Calculated properties

tetragonal MgZr2Au3 (P4/mmm) / PET-OMAD-S (machine-learned potential) / cell volume per atom: 18.3 A^3/atom
trigonal In2PBi (P3m1) / BEEF-vdW / formation energy from the elements: 0.01 eV atom⁻¹
BiSb3O2Se4 (Cm) / DFT-r2SCAN / mean shortest distance from Bi to any other atom: 2.291 Å / mean shortest distance from Sb to any other atom: 2.176 Å
Ag2ZnSiS2Te2 (C2) / PET-OMat-S (machine-learned potential) / cell volume per atom: 25.5 A^3/atom
cubic Ti6In2O (Fm-3m) / PBEsol+DMFT / largest long-lived d-shell local moment in the paramagnetic state: 0.182 Bohr magnetons / largest instantaneous d-shell magnetic moment: 1.665 Bohr magnetons
hexagonal Mg4IrNiIn2 (P-6m2) / DFT-PBEsol / cell volume per atom: 18.7 A^3/atom
tetragonal BaNbAuAs2 (I-4m2) / DFT-PBEsol / formation energy from the elements: -0.62 eV atom⁻¹
tetragonal ScAu2Zn (P4/mmm) / MACE-MPA-0 (machine-learned potential) / bulk modulus: 96 GPa